Computed values

At the level of a mean-field microkinetic model on optB88-vdW//rev-vdW-DF2 (worse than guessing on published processes), thermal ALD of Ru on Ru(10-11) from Ru(acac)3, then Si2H6 (doses: 10 Pa for 2 s then 100 Pa for 10 s, with 5 s purges, acac: acetylacetonate) (remark: this model missed its lab check; the precursor already loosens a ligand as it lands; the model has no sink for the precursor's carbon, so any that stays limits growth; no growth of Ru, with solid Ru2Si3 favoured; that may be false, as this functional puts deposition too far uphill) shows a net GPC (Ru, 200 °C) of 0.00 atoms/nm².